DFT results

Calculations on URePN (space group P4/nmm) with r2SCAN meta-GGA yield a volume of 15.5 Å³ per atom.
Calculations on La₂CrN₃ (space group C2/m) with the learned potential PET-OMATPES, at its own relaxed structure and not DFT's yield a mean atomic volume of the MLFF-optimized structure of 16.80 Å³ per atom, a MLIP formation energy (MLIP-relaxed structures) of -1.174 eV per atom and a ΔE_MLIP vs. competing phases (all phases MLIP-relaxed) of 155 meV per atom.
Calculations on LiMnVCl₆ (space group P312) (double counting: following, kelvin: 1200) with PBEsol+DMFT at 1200 K yield a magnetic-ion PDOS normalized to the total DOS at the poorer DMFT gap edge (0 when the gap is absent or determined by a wide band) of 73 %.
With r2SCANh, we obtain for Al₂SiCN₂ (space group P6₃mc) a theoretical direct band gap of 5.27 eV and a mass per unit volume of 3.27 g/cm³.